DFT results

* Ir3Ni3Ge2Si2 in Cm, #8: r²SCAN mean bond length between the Ir site and its 11 nearest neighbours 2.643 angstrom